DFT results

crystal	symmetry	case	theory	result
Ba2CaLaSb3	P3c1	temperature: 300	r²SCAN+rVV10	lattice thermal conductivity in its best direction at 300 K by the Boltzmann equation in r2SCAN 0.94 W/(m K); mean lattice thermal conductivity with one isotope of each element at 300 K by the Boltzmann equation in r2SCAN 0.68 W/(m K); share of the heat-carrying phonons' scattering that is by four-phonon collisions at 300 K by the Boltzmann equation in r2SCAN 8 %; free path beyond which half of the heat is carried at 300 K by the Boltzmann equation in r2SCAN 20.9 nm; lattice thermal conductivity along a at 300 K by the Boltzmann equation in r2SCAN 0.55 W/(m K); lattice thermal conductivity along b at 300 K by the Boltzmann equation in r2SCAN 0.55 W/(m K)
NaSr₂AuO₄	No. 123	temperature: 300	r²SCAN	lattice thermal conductivity in its best direction at 300 K by the Boltzmann equation in r2SCAN 4.73 W/(m K); lattice thermal conductivity in its worst direction at 300 K by the Boltzmann equation in r2SCAN 3.99 W/(m K); ratio of the best direction's lattice thermal conductivity to the worst's at 300 K by the Boltzmann equation in r2SCAN 1.18; mean lattice thermal conductivity with one isotope of each element at 300 K by the Boltzmann equation in r2SCAN 4.25 W/(m K); mean width of the phonons, as a share of their frequency, in r2SCAN at 300 K 3.6 %; free path beyond which half of the heat is carried at 300 K by the Boltzmann equation in r2SCAN 10.9 nm
half-Heusler TiNiSn	F-43m	temperature: 300	r²SCAN	lattice thermal conductivity in its best direction at 300 K by the Boltzmann equation in r2SCAN 17.70 W/(m K); lattice thermal conductivity in its worst direction at 300 K by the Boltzmann equation in r2SCAN 17.70 W/(m K); ratio of the best direction's lattice thermal conductivity to the worst's at 300 K by the Boltzmann equation in r2SCAN 1.00; mean lattice thermal conductivity with one isotope of each element at 300 K by the Boltzmann equation in r2SCAN 18.71 W/(m K); mean width of the phonons, as a share of their frequency, at 300 K by the Boltzmann equation in r2SCAN 0.6 %; share of the lattice thermal conductivity that is tunnelling between modes at 300 K by the Boltzmann equation in r2SCAN 0.0 %
K₂MgTi₅O₁₂	No. 38	temperature: 300	r²SCAN	lattice thermal conductivity in its best direction at 300 K by the Boltzmann equation in r2SCAN 4.37 W/(m K); mean lattice thermal conductivity with one isotope of each element at 300 K by the Boltzmann equation in r2SCAN 3.05 W/(m K); share of the heat-carrying phonons' scattering that is by four-phonon collisions at 300 K by the Boltzmann equation in r2SCAN 14 %; free path beyond which half of the heat is carried at 300 K by the Boltzmann equation in r2SCAN 5.6 nm
Rh2O3(II)-type gallium(III) oxide	-	-	r²SCAN	lattice thermal conductivity in its best direction at 300 K by the Boltzmann equation in r2SCAN 10.11 W/(m K); free path beyond which half of the heat is carried at 300 K by the Boltzmann equation in r2SCAN 36.8 nm; mean lattice thermal conductivity with one isotope of each element at 300 K by the Boltzmann equation in r2SCAN 9.57 W/(m K); share of the heat-carrying phonons' scattering that is by four-phonon collisions at 300 K by the Boltzmann equation in r2SCAN 4 %
Ba2SrTeO6	C2/m	temperature: 300	r²SCAN	lattice thermal conductivity in its best direction at 300 K by the Boltzmann equation in r2SCAN 1.03 W/(m K); mean lattice thermal conductivity with one isotope of each element at 300 K by the Boltzmann equation in r2SCAN 1.01 W/(m K); share of the heat-carrying phonons' scattering that is by four-phonon collisions at 300 K by the Boltzmann equation in r2SCAN 29 %; free path beyond which half of the heat is carried at 300 K by the Boltzmann equation in r2SCAN 1.7 nm
MgCrO₄ (magnesium chromate)	No. 63	temperature: 300	r²SCAN	lattice thermal conductivity in its best direction at 300 K by the Boltzmann equation in r2SCAN 13.51 W/(m K); lattice thermal conductivity in r2SCAN at 300 K in the worst direction 7.41 W/(m K); ratio of the lattice thermal conductivity in r2SCAN at 300 K in the best direction to that in the worst 1.8; mean lattice thermal conductivity with one isotope of each element at 300 K by the Boltzmann equation in r2SCAN 9.80 W/(m K); mean width of the phonons, as a share of their frequency, in r2SCAN at 300 K 1.5 %; share of the lattice thermal conductivity that is tunnelling between modes at 300 K by the Boltzmann equation in r2SCAN 3 %
CeNiPb	No. 216	temperature: 300	r²SCAN	lattice thermal conductivity in its best direction at 300 K by the Boltzmann equation in r2SCAN 7.31 W/(m K); lattice thermal conductivity in its worst direction at 300 K by the Boltzmann equation in r2SCAN 7.31 W/(m K); ratio of the best direction's lattice thermal conductivity to the worst's at 300 K by the Boltzmann equation in r2SCAN 1.00; mean lattice thermal conductivity with one isotope of each element at 300 K by the Boltzmann equation in r2SCAN 7.37 W/(m K); mean width of the phonons, as a share of their frequency, at 300 K by the Boltzmann equation in r2SCAN 0.9 %; free path beyond which half of the heat is carried at 300 K by the Boltzmann equation in r2SCAN 36.2 nm
2H-cuprous aluminate	-	temperature: 300	r²SCAN	lattice thermal conductivity in its best direction at 300 K by the Boltzmann equation in r2SCAN 79.72 W/(m K); ratio of the best direction's lattice thermal conductivity to the worst's at 300 K by the Boltzmann equation in r2SCAN 1.43; mean lattice thermal conductivity with one isotope of each element at 300 K by the Boltzmann equation in r2SCAN 64.84 W/(m K); mean width of the phonons, as a share of their frequency, at 300 K by the Boltzmann equation in r2SCAN 1.2 %; share of the lattice thermal conductivity that is tunnelling between modes at 300 K by the Boltzmann equation in r2SCAN 0.0 %; share of the heat-carrying phonons' scattering that is by four-phonon collisions at 300 K by the Boltzmann equation in r2SCAN 7 %
olivine-type Cd2GeO4	Pnma	temperature: 300	r²SCAN	lattice thermal conductivity in its best direction at 300 K by the Boltzmann equation in r2SCAN 4.24 W/(m K); mean lattice thermal conductivity with one isotope of each element at 300 K by the Boltzmann equation in r2SCAN 3.55 W/(m K); share of the heat-carrying phonons' scattering that is by four-phonon collisions at 300 K by the Boltzmann equation in r2SCAN 8 %; free path beyond which half of the heat is carried at 300 K by the Boltzmann equation in r2SCAN 46.7 nm
LuAlB2O6	C2/c	temperature: 300, grain: 20	r²SCAN	lattice thermal conductivity in its best direction at 300 K by the Boltzmann equation in r2SCAN 12.16 W/(m K); mean lattice thermal conductivity with one isotope of each element at 300 K by the Boltzmann equation in r2SCAN 11.24 W/(m K); share of the heat-carrying phonons' scattering that is by four-phonon collisions at 300 K by the Boltzmann equation in r2SCAN 3 %; free path beyond which half of the heat is carried at 300 K by the Boltzmann equation in r2SCAN 63.8 nm
CsNbWN₄	No. 173	temperature: 300	r²SCAN	lattice thermal conductivity in its best direction at 300 K by the Boltzmann equation in r2SCAN 2.08 W/(m K); lattice thermal conductivity in its worst direction at 300 K by the Boltzmann equation in r2SCAN 1.29 W/(m K); ratio of the best direction's lattice thermal conductivity to the worst's at 300 K by the Boltzmann equation in r2SCAN 1.61; mean lattice thermal conductivity with one isotope of each element at 300 K by the Boltzmann equation in r2SCAN 1.55 W/(m K); mean width of the phonons, as a share of their frequency, in r2SCAN at 300 K 6.0 %; share of the lattice thermal conductivity that is tunnelling between modes in r2SCAN at 300 K 27 %